Computed values

Compound	System	Theory	Remark	Hf 4f XPS chemical shift relative to the defect-free host [eV]	Hf 4f BE shift due to initial-state effects, relative to the perfect lattice [eV]	Final-state term of the Hf 4f CLS (referenced to the defect-free bulk) [eV]
m-hafnium oxide	Hf-site P, charge +1, atom: Hf with 6 O at 1.97 to 2.24 Å, 4.0 Å from the defect	r2SCAN ΔSCF	such values missed their lab check, which had only other elements; the frozen core may make Hf's shifts 10 to 20% too large	0.19	0.18	0.01